r2SCAN meta-GGA gives the Ag_Sn–Sn_Ag double antisite in SrAg₂Sn₂ [I4/mmm] (charge: 0) an energy to exchange two nearby atoms of 0.59 eV. r²SCAN with HSE06 band edges gives As vacancy in LaAs2P3 [P21/m] (in the growth that favours it most) a formation energy with Fermi level in mid gap of 0.96 eV. DD-RSH-CAM predicts that an interstitial H atom (Hᵢ) in ZnMo₂O₇ [P2₁] has a transition level above valence band (+1/0) of 4.58 eV, a transition level below conduction band (+1/0) of 2.49 eV, a transition level above valence band (0/-1) of 6.96 eV and a transition level below conduction band (0/-1) of 0.10 eV. r²SCAN+rVV10 with HSE06 band edges gives an interstitial H atom (Hᵢ) in Ba₂BiInSe₅ [Cmc2₁] (in the growth that favours it most) a formation energy with Fermi level in mid gap of 1.35 eV. r2SCAN meta-GGA predicts that a (011) slab of Co₅Al₆ [Immm] (terminated by Al over Co and Al) has a work function of 3.95 eV. HSE06 hybrid DFT gives a (100) slab of CaTi2O4-type MgAl₂O₄ (terminated by MgAl₂O₄ over MgAl₂O₄, from the bulk band edges) an ionization potential of 7.34 eV. r2SCAN meta-GGA predicts that a (011) slab of Nb₇B₄C₄ [Immm] (terminated by B over B and Nb) has a surface energy of 3.40 J/m². r²SCAN with HSE06 band edges gives Cl on O's site in Ba5V3O12F [P63/m] (site 12i at 0.09 0.35 0.58) (remark: further charges may be stable) an emission width at 300 K (hole capture at charge 0) of 0.68 eV. HSE06 hybrid DFT predicts that In on Cd's site in Mg2CdZnO4 [I-42m] (remark: further charges may be stable) has a transition level above valence band (+1/0) of 2.92 eV and a transition level below conduction band (+1/0) of 0.07 eV. r²SCAN+rVV10 with HSE06 band edges gives a Sn substitutional on Sb (SnSb) in CsSbPo₂ [P2₁/c] (in the growth that favours it most) (remark: further charges may be stable) a formation energy with Fermi level in mid gap of 0.49 eV. r2SCAN meta-GGA predicts that the (111) surface of SrS [Pm-3m] (ending in half a plane of Sr over S, from the bulk band edges) has an electron affinity of 1.56 eV. r2SCAN meta-GGA gives the (110) surface of Mg5Ga2 [Ibam] (ending in Mg over Ga) an outer atoms move out from slab middle (Mg) of -0.04 Å.